When CuAg3Zn2Zr2Se8 (space group C2) is calculated with DFT (PBEsol), the mean atomic volume is 24.2 Å³/atom.
We ran DFT (PBEsol) on neutral V(Y) (next to 3 Ge, 2 Se and 1 Te) in Y6Ge3Se2Te (space group C2/m) (36 atoms per supercell) and found that its mean density of states in a window of roughly ±0.4 eV centred on E_F is 0.364 states/eV per atom.